First-principles data

Task: estimate the GGA-PBEsol result for Si incorporated on the Bi sublattice in a sheet of BiSrSe$_{2}$F (substitution level 1/4) (remark: doubtful).
Answer: total spin magnetic moment of the cell 0.125 μ_B and maximum spin magnetic moment on a single atom 0.033 μ_B

Q: What does GGA-PBEsol give for Cd substituting for Ga (2-fold site) in CoGa5 in I4/mcm (1 in 20)?
A: The substitution energy E$_{sub}$ is 0.89 eV.